Calculated properties

Formula  Symmetry  Case  Functional  Remark  Result
NaSb(CO3)2  R-3  -  DD-r²SCANH with spin-orbit coupling  -  calculated electronic band gap 5.59 eV
BaPbF4  P4/mmm  -  r²SCAN  -  high-frequency dielectric constant ε_∞ 2.69; lowest optical phonon frequency 40 1/cm; highest phonon frequency 336 1/cm
HfTaTl5Te  P4/nmm  -  r²SCAN+rVV10  -  intraband plasma frequency maximised over crystal directions 5.25 eV; ħω_p,max − ħω_p,min 3.13 eV
MgSnSb2  P-4m2  -  r²SCAN+rVV10  -  mean atomic volume 34.2 Å3/atom
YCu2Be2Al  Cmmm  -  GGA-PBEsol  -  calculated electronic band gap 0.00 eV
RuCuBe2  Fm-3m  -  anisotropic Eliashberg theory in PBEsol  -  superconducting transition temperature from anisotropic Eliashberg theory 0.0 K
W2SBr2  Cmcm  -  r²SCAN+rVV10  -  mean atomic volume 23.2 Å3/atom
Ba3In2WO9  P-3m1  -  HSE  -  mean atomic volume 14.4 Å3/atom
Cs2(N3)Cl  P4/mmm  -  r²SCAN  -  maximum zone-center phonon frequency without the nonanalytic correction 2146 1/cm; differential Raman cross-section per unit volume of the most intense peak between 120 and 400 cm⁻¹ 0.0 10⁻⁹ per cm and steradian; differential Raman cross-section per unit volume summed over all non-LO lines between 120 and 400 cm⁻¹ 0.0 10⁻⁹ per cm and steradian
MgCdGeSe4  Imma  -  r²SCAN  -  mean atomic volume 24.4 Å3/atom
HgAl2S4  I-4  -  r²SCAN+rVV10  without LO-TO splitting  highest-frequency Γ mode without LO–TO splitting 460 1/cm
Li2PdAl  F-43m  -  linear response in PBEsol  -  electron-phonon coupling constant 0.36
K4S3Cl2  Cmc21  -  r²SCAN+rVV10  -  E_form -1.53 eV/atom
LiBeSb  F-43m  -  r²SCAN  -  net spin moment 0.00 μB per atom
Bi(HF2)3  Pm-3  -  the Bethe-Salpeter equation (on r²SCAN's bands)  -  S_1 exciton binding energy (BSE) 1.098 eV; E(first bright exciton) − E(S_1) 0.000 meV; total oscillator strength per unit volume of the lowest-energy bright exciton 30.73 per nm³; f_osc (first bright exciton, optimal polarization) 30.7 per nm³; energy of the lowest singlet exciton relative to the lowest triplet 449.3 meV
Mg2FeRuB2  F222  -  r²SCAN  -  net spin moment 0.00 μB per atom
RuAsTe  P21/c  -  r²SCAN+rVV10  -  calculated direct gap E_g^dir 1.39 eV
RbTlI2  P4/mmm  -  r²SCAN+rVV10  -  theoretical density 5.00 g/cm3; E_hull (compound itself excluded from the hull) 17 meV/atom; cohesive energy of the solid 2.72 eV/atom
BaCaNCl  R-3m  no spin  r²SCAN+rVV10  -  E_form -1.73 eV/atom
Sr2CdAs2  Cmc21  -  HSE  -  E_form -1.07 eV/atom
OsBeGe  P4/nmm  -  r²SCAN  -  mean atomic volume 12.7 Å3/atom
Cu2TeSe  P4mm  -  r²SCAN  -  theoretical density 6.49 g/cm3; N(E_F) 0.636 per eV per atom
BaSrPb  P21/m  -  r²SCAN+rVV10  -  net spin moment 0.00 μB per atom
ScRh2Ge2  I4/mmm  -  r²SCAN  -  net spin moment 0.00 μB per atom
La3H7  P-3m1  -  r²SCAN+rVV10  -  current spin polarisation (positive for majority spin) 0.0 %; v_F (rms) 4.02 10⁵ m/s; min. plasma freq. over all directions 1.59 eV; resistivity–mean free path product 29.6 10⁻¹⁶ Ω m²; best-axis ρλ product 22.5 10⁻¹⁶ Ω m²; ρ × λ (worst-case axis) 79.3 10⁻¹⁶ Ω m²
BiO2  Fm-3m  -  r²SCAN  -  theoretical density 9.89 g/cm3; E_hull (compound itself excluded from the hull) 190 meV/atom; cohesive energy of the solid 3.57 eV/atom; N(E_F) 0.68 per eV per atom
Rb2(NO2)Br  C2  -  r²SCAN  -  mean atomic volume 27.8 Å3/atom
Rb2WO3(TeO3)  R3m  -  r²SCAN  -  E_form -1.91 eV/atom
Hf2ZnC  P63/mmc  -  GGA-PBE  -  net spin moment 0.00 μB per atom
PdIBr  P21  -  a calculation of effective masses (r²SCAN on HSE06+D3's structure, without spin-orbit coupling)  -  max(m_DOS,e, m_DOS,h) from r2SCAN 1.64 m_0
Lu3Ni2Ge3  Cmcm  -  r²SCAN  -  mean atomic volume 17.8 Å3/atom
Ge5Te4S  R3m  -  HSE  -  calculated direct gap E_g^dir 1.01 eV